Calculated properties

According to HSE, CuSe (P21/c) has a calculated band gap Eg of 0.25 eV.

According to r2SCAN+rVV10, Y10O10Te3SCl2 (R3m) has a magnetic moment per atom of 0.00 μB per atom.

At the r²SCAN level, orthorhombic Cu2ZnO2 (Pna21, #33) shows a magnetic moment per atom of 0.00 μB per atom.

According to r²SCAN, the (011) surface of NiAlBO4 (Pnma) has a surface energy per unit area of 1.58 J m-2.

According to HSE06+D3, trigonal Rh(CO2)(CO3) (P3, #143) has a magnetic moment per atom of 0.00 μB per atom.

According to r²SCAN, a (111)-oriented surface of Heusler Co2FeGe (Fm-3m, #225) has a surface energy per unit area of 2.36 J m-2.

At the r²SCAN level, cubic Cu20Be6Si (Fm-3m, #225) (along: 1 0 0) shows an ideal tensile strength along ⟨100⟩ of 21.3 GPa and a critical strain at the ideal tensile strength of 21 %.

According to r2SCAN+U, Ti3SiO6 (Cmcm) has a calculated density of 4.14 g/cm3.

At the G0W0 from HSE06 with spin-orbit coupling level, InGaGe2Te (I-4m2) shows an E_inv (G0W0, negative for inverted bands) of 0.46 eV, a G0W0 class margin of 0.46 eV and a lasting inversion energy E_inv at the G_0W_0 level of 0.46 eV.

At the the RPA on formation and cohesion (on r2SCAN's orbitals) level, hexagonal LiI (P63/mmc, #194) shows a RPA energy of formation ΔEf of -1.41 eV atom⁻¹ and a RPA atomization energy per atom of 2.72 eV atom⁻¹. When LiI (Fm-3m) is measured, the formation enthalpy is -64.8 kcal/mol (single crystal, 298 K) and the cohesive energy is 536.62 kJ/mol, or 2.7808 eV per atom (298 K).

At the r2SCAN+rVV10 level, tetragonal ScIn3S6 (P-4m2, #115) shows a volume per atom of 23.3 A^3/atom.

At the r²SCAN level, cubic Ga2O3 (Ia-3, #206) (no spin) shows a formation enthalpy of -2.05 eV atom⁻¹. Experiment gives Ga2O3 (C2/m) a formation enthalpy of -1083.3 kJ/mol, or -2.2455 eV/atom (298 K).

According to r²SCAN, tetragonal HfCuAg2 (P4/nmm, #129) has a formation enthalpy of -0.06 eV atom⁻¹.

According to r²SCAN, monoclinic Cu9Ge (C2, #5) has a magnetic moment per atom of 0.00 μB per atom.

At the r²SCAN level, the (11-21) surface of AgInS2 (P63mc) shows a surface energy per unit area of 0.43 J m-2.

According to r²SCAN, In2MoO3 (P-1) has a volume per atom of 16.3 A^3/atom.

According to rev-vdW-DF2, monoclinic K7Ba2Ta3Se15 (P21, #4) has a volume per atom of 27.5 A^3/atom.

At the r²SCAN level, triclinic K3Ti2NH3OF15 (P1, #1) shows a calculated band gap Eg of 2.19 eV.

According to r²SCAN, monoclinic Lu2BeO4 (C2/m, #12) has a bulk modulus B of 206 GPa.

At the r²SCAN level, tetragonal Co3Cu5 (P4/mmm, #123) shows a volume per atom of 11.2 A^3/atom.

According to r²SCAN, monoclinic LaCuZrN2 (P21/m, #11) (no spin) has a volume per atom of 14.8 A^3/atom.

At the r²SCAN level, cubic Ti3Mn (Pm-3n, #223) shows a formation enthalpy of 0.00 eV atom⁻¹.

At the G0W0 from r2SCAN level, orthorhombic ordered K0.75Li0.25Ge (Pnma, #62) (start: r²SCAN) shows a min. Eg^dir (G0W0, r2SCAN start) of 2.12 eV and a smallest vertical gap minus band gap by single-shot GW on r2SCAN orbitals of 0.04 eV.

At the r²SCAN level, tetragonal ScCo2Pt (P4mm, #99) shows a calculated density of 10.31 g/cm3, a decomposition energy (negative if stable) of 57 meV per atom, a crystal binding energy relative to isolated atoms of 5.39 eV atom⁻¹ and a D(EF) of 0.60 per eV per atom.

At the r²SCAN level, Co6InN3 (P-4m2) (remark: the magnetic order is undecided) shows a magnetic moment per atom of 0.00 μB per atom.

At the r2SCAN+rVV10 level, tetragonal CoAgAs (P4/nmm, #129) shows a largest site-resolved magnetic moment of 0.71 μ_B, a Js of 0.18 T, an absolute spin polarisation at the Fermi level of 58 % and a magnetic energy difference ΔE = E_other − EFM (lowest-energy other order) of 13 meV per magnetic atom.

At the r²SCAN level, cubic TiMnFeAl (F-43m, #216) shows a largest site-resolved magnetic moment of 3.27 μ_B, a Js of 0.87 T, an absolute spin polarisation at the Fermi level of 15 % and a magnetic energy difference ΔE = E_other − EFM (lowest-energy other order) of 127 meV per magnetic atom.

At the r²SCAN level, tetragonal Ta4MnFe (P4/mmm, #123) shows a calculated band gap Eg of 0.00 eV.

At the r2SCAN+U level, monoclinic Ni3Mn2NbO8 (C2/m, #12) shows a largest site-resolved magnetic moment of 3.77 μ_B, a Js of 0.53 T, an absolute spin polarisation at the Fermi level of 100 % and a magnetic energy difference ΔE = E_other − EFM (lowest-energy other order) of -22 meV per magnetic atom.

At the r2SCAN+U level, dehydrated dioptase (CuSiO3) shows a bulk modulus B of 89 GPa.

At the r²SCAN level, WRu3 (P-6m2) shows a bulk modulus B of 327 GPa.

According to r2SCAN+rVV10, orthorhombic Sc2GeS5 (Pmm2, #25) has a formation enthalpy of -1.50 eV atom⁻¹.